Computed values

corundum-type gallium sesquioxide, (10-10) biaxial strain, ε = +1.2% by HSE (remark: doubtful) => reciprocal of the direction-averaged inverse hole effective mass 1.200 m₀